Simulation summary

* bcc W(100) with one adsorbed W atom per cell, surface unit cell of area 161 Å²: r²SCAN (remark: the bare face reconstructs in this cell) mean W-W bond length between added atoms and the substrate 2.66 Å